Simulation summary

At the r²SCAN level, TiVCo4Si2 in P4/mmm shows an E_f of -0.58 eV per atom.
At the r2SCAN+U level, triclinic Zn2FeWO6 in P1, No. 1 shows an E_f of -1.85 eV per atom.